reaction Co(CH3C(O)CC(CH3)O)(acac)2* → Co(acac)2* + CH3C(O)CC(CH3)O* on Co/Si-terminated CoSi2(110), acac: acetylacetonate; harmonic transition-state theory on optB88-vdW//rev-vdW-DF2 (remark: the same calculation in rev-vdW-DF2 missed its lab check on barriers; the surface itself rearranges; the barrier may be too low, as DFT didn't follow the whole path; the saddle is mainly another motion than the bond's breaking); log10 of the reverse rate coefficient in s⁻¹ per surface site at 300 °C, for unit coverages of the reacting species: 4.2
Sn_5 cluster on Ru(0001) fully covered with H occupying the fcc hollow sites, energetically best mounded or standing shape; r²SCAN+rVV10; d_min(Sn-Sn) in the cluster: 2.91 angstrom; d_min to surface H: 2.18 angstrom; sum of the Bader charges of the cluster atoms: 1.58 e; Hirshfeld net spin population N↑ − N↓ of the cluster: 0.0 μB; cluster–substrate binding energy excluding the relaxation of the detached cluster (positive = bound): 5.96 eV
GeS2 in non-crystalline form, one CO molecule, min.-energy site, 1 cell, d(center–nearest atom) = 2.98 Å in pristine glass, min. contact d(C···Ge) = 2.40 Å; r²SCAN+rVV10 (remark: not checked against measurements; a learned potential made the glass); solution energy (relative to the free gas, negative if bound): -0.31 eV; solution-energy zero-point correction ΔE_ZPE: 0.04 eV
the reaction CF3* → CF2* + F* on Ir(100); r²SCAN+rVV10//rev-vdW-DF2 (remark: not checked against measurements); ΔE_r (each adsorbed species calculated separately): -0.49 eV
surface formed when 3.1 O atoms per nm² are added to clean Ge(100) with p(2×2) dimer buckling, recoil ejection of O from the surface, outward normal impulse on the oxygen atom, bound to the surface via 2 germanium neighbors and recessed 0.13 Å from the highest atom, recoil energy 7.963 eV, one trajectory in a 1.28 nm² cell at 0 K; r²SCAN molecular dynamics; height gained by the oxygen atom after 5.55 fs: 0.54 angstrom; height gained by the oxygen atom after 11.51 fs: 1.07 angstrom; height gained by the oxygen atom after 17.35 fs: 1.51 angstrom; height gained by the oxygen atom after 26.32 fs: 2.04 angstrom; height gained by the oxygen atom after 37.54 fs: 2.56 angstrom; height gained by the oxygen atom after 50.85 fs: 3.06 angstrom
w-AlN, Al-site Os, charge +3, spin 1, about C3v symmetry, nucleus: Al with 4 N at 1.84 to 2.03 Å, 3.1 Å from the atom with the most spin, mean of 3 alike; PBEsol on HSE06 geometries; ²⁷Al quadrupolar coupling constant: 14.5 MHz; Voronoi spin population of the atom: 0.014 electrons
In-Ga-Zn oxide (amorphous, 5:1:6 metal atomic ratio), O atom (of a hydroxyl; neighbours Zn at 2.01 Å (which has 4 O), In at 2.21 Å (6 O), In at 2.22 Å (6 O); H at 0.984 Å; 0.98 Å from the defect) at interstitial H (charge +1; as a hydroxyl; nearest metals Zn at 2.4 Å, Ga at 2.5 Å, In at 2.7 Å, In at 2.7 Å and In at 3.0 Å), smeared by 1 eV, energy axis anchored to the peak position measured for ZnO; r²SCAN with half a core hole (remark: such values missed their lab check; a learned potential made the glass; includes a lasting rearrangement of the glass); O K-edge onset energy (σ = 0.25 Mb): 533.88 eV; centre of gravity of the oxygen K-edge X-ray absorption spectrum over 528–548 eV: 540.07 eV; E_peak of the O K-edge absorption (single peak): 539.7 eV
gaseous SnH2(C2H4), name: (ethylene)dihydridotin; binary-encounter-Bethe (BEB) theory on G0W0 levels//ωB97X-D3(BJ) (remark: not checked against measurements); ionization rate constant K_iz for Maxwellian electrons at T_e = 2 eV: 8.9e-16 m³/s; ionization rate constant K_iz for Maxwellian electrons at T_e = 3 eV: 5.2e-15 m³/s; ionization rate constant K_iz for Maxwellian electrons at T_e = 5 eV: 2.5e-14 m³/s; ionization rate constant K_iz for Maxwellian electrons at T_e = 10 eV: 1e-13 m³/s
β-Si3N4(0001) (OH: 6.0 nm⁻², NH: 6.0 nm⁻²), band of the antisymmetric Si-N stretch of NH bonded to two Si (mixed with the Si-O stretch of OH bonded to Si; one mode per cell) at the reacting site before the step O-H* + HfCl4 → O-HfCl3* + HCl, A_cell = 1.5 nm²; r²SCAN+rVV10; avg. bond length (stretching bonds): 1.717 angstrom; Cartesian interatomic force constant along the bond: 19.5 eV/Å²; relative contribution of the named vibration to the band: 36 %
bare, unpassivated (111) Cu2O, N atom (in C8H21N2Si; bonded to H, C and Si, and to Cu of the surface) of reacted SiH2(NHtBu)2 (split into C8H21N2Si (on Cu and O) and OH (with O from the slab, with no bond to the surface)), surface concentration Γ = 0.81 nm⁻²; r²SCAN+rVV10 (remark: another termination may be more stable; the surface is metastable, as it has a lower form; includes a rearrangement of the slab; other products may be lower); N–H bond length: 1.03 angstrom; N–C bond length: 1.53 angstrom; N–Si bond length: 1.81 angstrom; N–Cu bond length to the surface: 1.99 angstrom; vertical offset Δz from the highest non-H atom of the pre-adsorption surface: 1.6 angstrom
hydroxylated m-ZrO2(-111) slab with 4.5 bridge-bonded OH per nm² of surface, C atom (bonded to 3 H and C) of intact adsorbed Si(nPr)(OMe)3, surface concentration Γ = 0.75 nm⁻²; HSE06 ΔSCF on r²SCAN+rVV10 geometries (remark: not checked against measurements; a bond of the surface opens); core-level C 1s binding-energy shift (relative to C bonded to 3 H and C in gaseous Si(nPr)(OMe)3): -0.07 eV
O-site vacancy in amorphous quaternary In–Ga–Zn–O, In:Ga:Zn = 3:1:2, Fermi level at the conduction band minimum (CBM), statistics over 24 possible electron trap sites; DFT-HSE06 (remark: a learned potential made the glass; not checked against measurements); share of sites most stable in charge state +2: 92 %; share of sites most stable in charge state 0: 8 %